Simulation summary

monoclinic Ba2NpO5 (C2/c), gap: HSE06, wavelength: 231, period: 93, width: 28, height: 140 | r2SCAN with the gap of HSE06, with independent particles | film refractive index at 231 nm: 2.58 | k (film, λ = 231 nm): 0.32